Computed values

[r²SCAN+rVV10//rev-vdW-DF2] solid Sn(C6H11S)4 (C6H11S has SMILES [S-]C1CCCCC1), molecular crystal, SG P42/n, 2 f.u./primitive cell (remark: the same calculation in rev-vdW-DF2 missed its lab check on differences between like compounds): sublimation energy at 0 K without ZPE = 183.4 kJ mol⁻¹, heat of sublimation at 298 K = 181.8 kJ mol⁻¹
[r²SCAN+rVV10//rev-vdW-DF2] solid Ga(C13H35N3Si3)Cl (C13H35N3Si3 has SMILES C[Si](C)(C)[N-]CCN(CC[N-][Si](C)(C)C)[Si](C)(C)C), hypothetical P21/c molecular crystal with 4 formula units in the primitive cell, packing taken from the Al analog (remark: the same calculation in rev-vdW-DF2 missed its lab check on differences between like compounds): sublimation energy at 0 K without ZPE = 133.2 kJ mol⁻¹, sublimation enthalpy at 298 K, estimated as the static lattice energy magnitude minus 2RT = 128.2 kJ mol⁻¹
[PBE0-D4//rev-vdW-DF2] sublimation Zn2(C5H11N2)4(s) → Zn2(C5H11N2)4(g) (C5H11N2 has SMILES C=C(C)[N-]N(C)C), molecular crystal, P21, Z = 2 (primitive cell) (remark: the same calculation in rev-vdW-DF2 missed its lab check on differences between like compounds): sublimation energy at 0 K without ZPE = 125.1 kJ mol⁻¹, sublimation enthalpy at 298 K, estimated as the static lattice energy magnitude minus 2RT = 120.1 kJ mol⁻¹, D4 term of the sublimation energy excluding zero-point and thermal effects = 143.4 kJ mol⁻¹
[r²SCAN-D4//rev-vdW-DF2] solid Al(C12H22N3)(Me)2 (C12H22N3 has SMILES CN(C)Cc1ccc(CNC(C)(C)C)[n-]1), molecular crystal, SG P21/c, 4 f.u./primitive cell (remark: the same calculation in rev-vdW-DF2 missed its lab check on differences between like compounds): sublimation energy at 0 K without ZPE = 118.4 kJ mol⁻¹, sublimation enthalpy at 298 K, estimated as the static lattice energy magnitude minus 2RT = 113.5 kJ mol⁻¹, D4 term of the sublimation energy excluding zero-point and thermal effects = 69.0 kJ mol⁻¹
[r²SCAN-D4//rev-vdW-DF2] solid Zr(C9H18N2O)2 (C9H18N2O has SMILES CC1(C)C[N-]CCOCC[N-]C1), molecular crystal, SG P21/c, 4 f.u./primitive cell (remark: the same calculation in rev-vdW-DF2 missed its lab check on differences between like compounds): sublimation energy at 0 K without ZPE = 128.1 kJ mol⁻¹, sublimation enthalpy at 298 K, estimated as the static lattice energy magnitude minus 2RT = 123.1 kJ mol⁻¹, D4 term of the sublimation energy excluding zero-point and thermal effects = 86.2 kJ mol⁻¹
[rev-vdW-DF2] solid Zr(hmds)(C5H5)Cl2, hypothetical P-1 molecular crystal with 2 formula units in the primitive cell, packing taken from the Ti analog (remark: this method missed its lab check on differences between like compounds; this functional's sublimation energies depend on the pseudopotentials): sublimation energy at 0 K without ZPE = 122.6 kJ mol⁻¹, sublimation enthalpy at 298 K, estimated as the static lattice energy magnitude minus 2RT = 117.6 kJ mol⁻¹, ΔE (crystal → unrelaxed gas-phase molecules) = 127.2 kJ mol⁻¹, intramolecular energy change on going from the crystal conformation to the relaxed gas-phase conformation = -4.7 kJ mol⁻¹
[r²SCAN-D4//rev-vdW-DF2] solid Ru(C5H3BrI)(C5H5) (C5H3BrI has SMILES Brc1c[cH-]cc1I), molecular crystal, space group P212121, 4 formula units per primitive cell, hypothetical packing copied from the Fe analogue (remark: the same calculation in rev-vdW-DF2 missed its lab check on differences between like compounds): sublimation energy at 0 K without ZPE = 91.4 kJ mol⁻¹, heat of sublimation at 298 K = 86.6 kJ mol⁻¹, D4 term of the sublimation energy excluding zero-point and thermal effects = 57.2 kJ mol⁻¹
[rev-vdW-DF2] sublimation Zn4(C6H10NO2)4(Me)4(s) → Zn4(C6H10NO2)4(Me)4(g) (C6H10NO2 has SMILES O=C([O-])N1CCCCC1), molecular crystal, SG P42/n, 2 f.u./primitive cell (remark: this method missed its lab check on differences between like compounds; this functional's sublimation energies depend on the pseudopotentials): sublimation energy at 0 K without ZPE = 199.6 kJ mol⁻¹, sublimation enthalpy at 298 K, estimated as the static lattice energy magnitude minus 2RT = 194.7 kJ mol⁻¹, ΔE (crystal → unrelaxed gas-phase molecules) = 223.9 kJ mol⁻¹, intramolecular energy change on going from the crystal conformation to the relaxed gas-phase conformation = -24.2 kJ mol⁻¹
[r²SCAN-D4//rev-vdW-DF2] solid Hf(C7H13N2)2(NMe2)2 (C7H13N2 has SMILES CN=C(C)C=C(C)[N-]C), hypothetical P21/c molecular crystal with 4 formula units in the primitive cell, packing taken from the Zr analog (remark: the same calculation in rev-vdW-DF2 missed its lab check on differences between like compounds): sublimation energy at 0 K without ZPE = 120.9 kJ mol⁻¹, sublimation enthalpy at 298 K, estimated as the static lattice energy magnitude minus 2RT = 115.9 kJ mol⁻¹, D4 term of the sublimation energy excluding zero-point and thermal effects = 84.7 kJ mol⁻¹
[PBE0-D4//rev-vdW-DF2] solid Hf(C9H13)(C5H5)Cl2 (C9H13 has SMILES CCCCc1ccc[cH-]1), molecular crystal, space group Pna21, 4 formula units per primitive cell, hypothetical packing copied from the Zr analogue (remark: the same calculation in rev-vdW-DF2 missed its lab check on differences between like compounds): sublimation energy at 0 K without ZPE = 113.2 kJ mol⁻¹, sublimation enthalpy at 298 K, estimated as the static lattice energy magnitude minus 2RT = 108.3 kJ mol⁻¹, D4 term of the sublimation energy excluding zero-point and thermal effects = 106.8 kJ mol⁻¹
[PBE0-D4//rev-vdW-DF2] sublimation 1/2 Cu2(C5H10NSe2)4(s) → CuC10H20N2Se4(g) (C5H10NSe2 has SMILES CCN(CC)C(=[Se])[Se-]), molecular crystal, SG P21/c, 2 f.u./primitive cell (remark: the same calculation in rev-vdW-DF2 missed its lab check on differences between like compounds): sublimation energy at 0 K without ZPE = 170.5 kJ mol⁻¹, sublimation enthalpy at 298 K, estimated as the static lattice energy magnitude minus 2RT = 165.5 kJ mol⁻¹
[r²SCAN-D4//rev-vdW-DF2] sublimation Ga2(C6H14NO)2(Me)4(s) → Ga2(C6H14NO)2(Me)4(g) (C6H14NO has SMILES CNCC(C)(C)C[O-]), hypothetical P21/c molecular crystal with 2 formula units in the primitive cell, packing taken from the Al analog (remark: the same calculation in rev-vdW-DF2 missed its lab check on differences between like compounds): sublimation energy at 0 K without ZPE = 127.3 kJ mol⁻¹, sublimation enthalpy at 298 K, estimated as the static lattice energy magnitude minus 2RT = 122.4 kJ mol⁻¹, D4 term of the sublimation energy excluding zero-point and thermal effects = 80.9 kJ mol⁻¹
[r²SCAN+rVV10//rev-vdW-DF2] solid Ga(C9H19N)(C3HF6O)3 (C9H19N has SMILES CC1(C)CCCC(C)(C)N1, C3HF6O has SMILES [O-]C(C(F)(F)F)C(F)(F)F), hypothetical P21/c molecular crystal with 4 formula units in the primitive cell, packing taken from the In analog (remark: the same calculation in rev-vdW-DF2 missed its lab check on differences between like compounds): sublimation energy at 0 K without ZPE = 158.2 kJ mol⁻¹, sublimation enthalpy at 298 K, estimated as the static lattice energy magnitude minus 2RT = 153.3 kJ mol⁻¹
[PBE0-D4//rev-vdW-DF2] solid Ru(C6H5O)(C5H5) (C6H5O has SMILES [O-]C=C1C=CC=C1), molecular crystal, space group P212121, 4 formula units per primitive cell, hypothetical packing copied from the Fe analogue (remark: the same calculation in rev-vdW-DF2 missed its lab check on differences between like compounds): sublimation energy at 0 K without ZPE = 92.1 kJ mol⁻¹, heat of sublimation at 298 K = 85.7 kJ mol⁻¹, D4 term of the sublimation energy excluding zero-point and thermal effects = 90.0 kJ mol⁻¹
[r²SCAN+rVV10//rev-vdW-DF2] solid Al(C5H6ClO2)3 (C5H6ClO2 has SMILES CC(=O)C(Cl)=C(C)[O-]), molecular crystal, space group C2/c, 2 formula units per primitive cell (remark: the same calculation in rev-vdW-DF2 missed its lab check on differences between like compounds): sublimation energy at 0 K without ZPE = 156.4 kJ mol⁻¹, sublimation enthalpy at 298 K, estimated as the static lattice energy magnitude minus 2RT = 151.5 kJ mol⁻¹
[r²SCAN-D4//rev-vdW-DF2] solid Ti(C11H19O4)2(NMe2)2 (C11H19O4 has SMILES CC(C)(C)OC(=O)C=C([O-])OC(C)(C)C), molecular crystal, SG P-1, 4 f.u./primitive cell (remark: the same calculation in rev-vdW-DF2 missed its lab check on differences between like compounds): sublimation energy at 0 K without ZPE = 121.6 kJ mol⁻¹, sublimation enthalpy at 298 K, estimated as the static lattice energy magnitude minus 2RT = 116.6 kJ mol⁻¹, D4 term of the sublimation energy excluding zero-point and thermal effects = 92.3 kJ mol⁻¹